{"compound": "Lu₂Os", "space_group": "I4/mcm, no. 140", "method": "PBE", "volume [Å³/atom]": 22.9}
{"compound": "Be₄TeSe₃", "space_group": "P4̄3m, no. 215", "method": "vdW-DF-cx", "magnetic moment [μB/atom]": 0.00}
{"compound": "hafnium nitride chloride", "space_group": "R3̄m, no. 166", "method": "rev-vdW-DF2", "magnetic moment [μB/atom]": 0.00}
{"compound": "La2C2Cl", "space_group": "C2/m", "method": "r²SCAN+rVV10", "calculated band gap [eV]": 0.00}